Computed values

Formula	Symmetry	Case	Theory	Remark	Result
Ti2VC3	Immm	+1% biaxial strain in the (100) plane	PET-OMAD-S (machine-learned potential)	-	energy relative to the unstrained structure 2.858 meV/atom; mean biaxial stress (tension positive) 4.912 GPa
AlInP2	P-4m2	+1% biaxial strain in the (001) plane	rVV10	-	energy relative to the unstrained structure 1.473 meV/atom; mean biaxial stress (tension positive) 0.990 GPa
Mg3SeTe2	Imm2	+1.5% biaxial strain in the (010) plane	r²SCAN	-	energy relative to the unstrained structure 3.003 meV/atom; mean biaxial stress (tension positive) 1.045 GPa
Ti2SrBaO6	P4/mmm	-1.2% biaxial strain in the (100) plane	CHGNet 0.3.0 (machine-learned potential)	-	energy relative to the unstrained structure 3.336 meV/atom; mean biaxial stress (tension positive) -3.529 GPa
AgYCs2F6	Fm-3m	+4.5% biaxial strain in the (110) plane	WC	-	energy relative to the unstrained structure 12.25 meV/atom; mean biaxial stress (tension positive) 2.138 GPa
Ni8GeSi7	Pm	+1.5% uniaxial strain along [100]	r²SCAN	doubtful	energy relative to the unstrained structure 1.638 meV/atom
AlGaAsP	Cm	+3% uniaxial strain along [100]	PET-OMat-S (machine-learned potential)	-	energy relative to the unstrained structure 6.884 meV/atom; σ (uniaxial, tension positive) 3.323 GPa
TiZrMn2O6	R3	+2.4% biaxial strain in the (0001) plane	rigid-ion Morse (force field)	not the ground state	energy relative to the unstrained structure 11.38 meV/atom; mean biaxial stress (tension positive) 6.293 GPa
TiHfO4	Pmn2_1	-1.2% biaxial strain in the (010) plane	PBEsol	doubtful	energy relative to the unstrained structure 3.329 meV/atom
tetragonal HfO2	-	+1.5% biaxial strain in the (001) plane	rVV10	-	energy relative to the unstrained structure 8.413 meV/atom; mean biaxial stress (tension positive) 7.987 GPa
Nb2Zr2HfN5	R3m	+0.8% biaxial strain in the (0001) plane	MACE-MPA-0 (machine-learned potential)	-	energy relative to the unstrained structure 1.541 meV/atom; mean biaxial stress (tension positive) 2.660 GPa
α-quartz SiO2	-	-1.6% biaxial strain in the (0001) plane	LDA	-	energy relative to the unstrained structure 2.029 meV/atom; mean biaxial stress (tension positive) -1.479 GPa
Ir2Co3Ni	C2/m	+2.4% uniaxial strain along [001], other dimensions held	SevenNet-0 (machine-learned potential)	-	energy relative to the unstrained structure 6.916 meV/atom; σ (uniaxial, tension positive) 7.357 GPa
YSiGeNbS8	I-4m2	-3% biaxial strain in the (001) plane	MACE-MPA-0 (machine-learned potential)	-	energy relative to the unstrained structure 11.14 meV/atom; mean biaxial stress (tension positive) -2.811 GPa
GaScB2N4	Amm2	-0.5% uniaxial strain along [010]	PBEsol	-	energy relative to the unstrained structure 0.296 meV/atom; σ (uniaxial, tension positive) -1.906 GPa
TiPbO3	R3m	+2% uniaxial strain along [0001]	PBEsol	-	energy relative to the unstrained structure 2.384 meV/atom; σ (uniaxial, tension positive) 3.386 GPa
KLaC2O6	Cm	-1.5% biaxial strain in the (001) plane	AM05	-	energy relative to the unstrained structure 1.722 meV/atom; mean biaxial stress (tension positive) -1.366 GPa
ZnCd2Hg3S3Te3	Cm	+1% biaxial strain in the (001) plane, other dimensions held	PBEsol	-	energy relative to the unstrained structure 2.030 meV/atom; mean biaxial stress (tension positive) 1.102 GPa
LiAsF6	R-3	+1.12% shear strain between [11-20] and [1-100]	PBEsol	-	energy relative to the unstrained structure 0.081 meV/atom; tangential stress 0.210 GPa
VPbCO	P3m1	+2.25% shear strain between [1-100] and [0001]	r²SCAN	doubtful: it includes the strain energy of another functional's geometry	energy relative to the unstrained structure 0.196 meV/atom
Ni5Ga3	Cmmm	+1% uniaxial strain along [001]	PET-OMAD-S (machine-learned potential)	-	energy relative to the unstrained structure 0.488 meV/atom; σ (uniaxial, tension positive) 1.403 GPa
Cd2SSe	Pmn21	+3.6% shear strain between [100] and [010]	PET-MAD-S 1.6 (machine-learned potential)	-	energy relative to the unstrained structure 1.651 meV/atom; tangential stress 0.534 GPa
Zn4SeTe3	R3m	+1.5% uniaxial strain along [0001]	PET-MAD-S 1.6 (machine-learned potential)	-	energy relative to the unstrained structure 1.511 meV/atom; σ (uniaxial, tension positive) 1.221 GPa
Ti4Si3Ge	Fmmm	+1.2% uniaxial strain along [001]	MACE-MPA-0 (machine-learned potential)	-	energy relative to the unstrained structure 0.416 meV/atom; σ (uniaxial, tension positive) 0.778 GPa